Calculated properties

diamond (space group Fd-3m) doped with 1.56 at.% substitutional aluminum on carbon sites (2.8×10²¹ atoms/cm³), neutral dopants in a periodic supercell, undoped r2SCAN lattice parameters, without SOC by r2SCAN (remark: not checked against measurements; its carriers are neither clearly free nor bound) → magnetic moment per dopant atom 0.21 μB, site-projected magnetic moment of Al 0.02 μB, magnetic moment on the nearest neighbors of Al 0.07 μB
hexagonal 2H-MoSe₂ (P63/mmc) with Se sites 2.08% occupied by Cl (6.7×10²⁰ dopants/cm³), bulk, supercell model with neutral dopants, fixed undoped r2SCAN+rVV10 lattice, Wyckoff site symmetry 3m by r²SCAN+rVV10 (remark: not checked against measurements; another form is close in energy, and other methods may prefer it) → magnetic moment per dopant atom 0.44 μB
MgZnO2 (Pmc21) with W on 6.25% of the Mg sites (1.3×10²¹ cm⁻³), ordered alloy, periodic array of neutral dopants, at the undoped r2SCAN lattice, site symmetry m, no spin-orbit coupling by HSE06 on r²SCAN geometries (remark: not checked against measurements; another form is close in energy, and other methods may prefer it) → magnetic moment per dopant atom 2 μB, site-projected magnetic moment of W 1.52 μB, magnetic moment on the nearest neighbors of W 0.19 μB
Ge-substituted InAlP₂ (P-4m2, 12.5% of the In sublattice, dopant concentration 1.4×10²¹ cm⁻³), neutral dopants arranged periodically in an ordered alloy, fixed undoped r2SCAN cell, without spin-orbit interaction by HSE06 on r²SCAN geometries (remark: not checked against measurements) → magnetic moment per dopant atom 1 μB, site-projected magnetic moment of Ge 0.16 μB, magnetic moment on the nearest neighbors of Ge 0.28 μB
hexagonal 2H-WSe₂ (P63/mmc) with Se sites 1% occupied by F (3.2×10²⁰ dopants/cm³), bulk layered, fixed cell of the undoped crystal (r2SCAN+rVV10), periodic neutral dopants, mirror-only m site, SOC excluded by r²SCAN on r²SCAN+rVV10 geometries (remark: not checked against measurements; another form is close in energy, and other methods may prefer it) → magnetic moment per dopant atom 1 μB, site-projected magnetic moment of F 0.04 μB, magnetic moment on the nearest neighbors of F 0.73 μB
hexagonal 2H-MoS₂ (P63/mmc) with Mo sites 4.17% occupied by Sn (7.7×10²⁰ dopants/cm³), bulk van der Waals crystal, ordered neutral dopants, lattice fixed at undoped-host r2SCAN+rVV10 values, mm2 (C2v) site, without spin-orbit coupling by HSE06 on r²SCAN+rVV10 geometries (remark: not checked against measurements; another form is close in energy, and other methods may prefer it) → magnetic moment per dopant atom 2 μB, site-projected magnetic moment of Sn 0.04 μB, magnetic moment on the nearest neighbors of Sn 0.03 μB
4H-SiC:Mg (P63mc, [Mg] = 1.3×10²¹ cm⁻³, 2.78% of Si sites), periodic neutral impurity centers of 3m symmetry, pseudo-cubic site with a first shell of 4 C, pristine r2SCAN lattice vectors, non-SOC calculation by r2SCAN (remark: not checked against measurements; another form is close in energy, and other methods may prefer it) → magnetic moment per dopant atom 2 μB, site-projected magnetic moment of Mg 0.06 μB, magnetic moment on the nearest neighbors of Mg 0.73 μB
2H-WSe2 (P63/mmc) with F on 2.08% of the Se sites (6.7×10²⁰ cm⁻³), bulk layered crystal, periodic array of neutral dopants, at the undoped r2SCAN+rVV10 lattice, site symmetry m, no spin-orbit coupling by r²SCAN on r²SCAN+rVV10 geometries (remark: not checked against measurements; another form is close in energy, and other methods may prefer it) → magnetic moment per dopant atom 1 μB, site-projected magnetic moment of F 0.04 μB, magnetic moment on the nearest neighbors of F 0.73 μB